Computed values

SrNiO3 (Pnma), (001) surface, 8.0 Å film by HSE06 (remark: doubtful) -> WF 5.81 eV
HfZr4NbN6 (No. 156), neutral missing nitrogen atom (v_N) (site 1 of 6), 36-atom cell, from the pure elements by SevenNet-0 (machine-learned potential) -> ΔE_f 3.13 eV
Ga3Al4N7 (No. 166), gallium-site indium (In_Ga) (site 1 of 2), 16.7% In by HSE06 -> a 2.927 Å, lattice constant c 50.37 Å, average distance from the dopant site to its 6 nearest neighbors 2.237 Å, relative change in mean atomic volume 2.534 %
HfPdNi (No. 107) by r²SCAN -> average volume per atom 15.3 Å³/atom
BaCoS2O8 (No. 148), neutral missing cobalt atom (v_Co), 48-atom cell by r²SCAN -> mean radial displacement of the defect's first coordination shell (positive outward) 0.095 Å, largest displacement of a host atom 0.130 Å
(100) BaMgAg surface (No. 139), 9.4 Å film by PBEsol -> WF 2.74 eV
Li8Be4Sn3Ge (No. 215) by MACE-MPA-0 (machine-learned potential) -> average volume per atom 13.9 Å³/atom
Pb3S2Se (No. 11) by r²SCAN -> smallest interatomic separation 2.991 Å
Ra2TlTaO6 (No. 225) by PBEsol -> electron effective mass m* 0.34 m₀
Hf2VPd9 (P4/mmm) by HSE06 -> electronic DOS in a window of about ±0.4 eV centered on the Fermi energy 0.159 states/eV per atom, spin polarization P close to the Fermi level 18.15 %, max. atomic spin moment m_s 1.985 Bohr magnetons
Mg2InN (No. 166) by r²SCAN -> average volume per atom 16.9 Å³/atom
α-quartz SiO2, silicon-site lead (Pb_Si), 1 in 9 by LAK -> calculated largest eigenvalue gap in the neighborhood of the Fermi level 3.290 eV, calculated occupied-unoccupied gap 3.290 eV; vs experimental value: undoped SiO2 (quartz, P3121): band gap = 9.0 eV (approximate)
(100) TiNi2Cu surface (No. 59), 6.3 Å film by HSE06 -> calculated VBM–CBM gap 0.00 eV
perovskite LiNiH3, neutral missing hydrogen atom (v_H), 40-atom cell by PBEsol (remark: doubtful) -> electronic DOS in a window of about ±0.4 eV centered on the Fermi energy 0.167 states/eV per atom
MgPt3Ga3 (No. 148) by PBEsol (remark: without LO-TO splitting) -> top zone-centre optical mode 275 1/cm
Ca4Zn3In (No. 139) by PET-OMat-S (machine-learned potential) (remark: without LO-TO splitting) -> top zone-centre optical mode 182 1/cm
LaZn2GaGe (No. 129), neutral missing germanium atom (v_Ge), 40-atom cell, from the pure elements by HSE06 (remark: doubtful: it includes the strain energy of another functional's geometry) -> ΔE_f 1.53 eV
(0001) Ta2W5 surface (No. 166), 12.9 Å film by PBEsol -> WF 4.24 eV
(100) orthorhombic BiMnO3 surface, 8.4 Å film by HSE06 -> electron affinity χ 4.37 eV
C49 TiSi2 (No. 63), silicon-site gallium (Ga_Si) (12-fold site), 1 in 36 by HSE06 -> electronic DOS in a window of about ±0.4 eV centered on the Fermi energy 0.211 states/eV per atom
Sc2Co3Al (P63/mmc), (10-10) surface, 8.7 Å film by PBEsol (remark: doubtful: the cells may be in different spin or electronic states, so their differences needn't come from the stated change) -> electronic DOS in a window of about ±0.2 eV centered on the Fermi energy 1.215 states/eV per atom, spin polarization P close to the Fermi level -17.42 %
CsEuS2 (R-3m), (11-20) surface, 4.1 Å film by PBEsol -> total magnetic moment per atom 1.50 μB per atom
Sc2Zn2O5 (No. 164) by LDA -> calculated largest eigenvalue gap in the neighborhood of the Fermi level 2.543 eV, calculated occupied-unoccupied gap 2.543 eV
La4SeS3 (Pm-3m) by r²SCAN -> electronic DOS in a window of about ±0.4 eV centered on the Fermi energy 0.513 states/eV per atom, largest normal-mode wavenumber at the simulation cell's Brillouin-zone center 241.6 1/cm, enthalpy of mixing ΔH_mix from the Fm-3m end members LaS and LaSe 15.21 meV atom⁻¹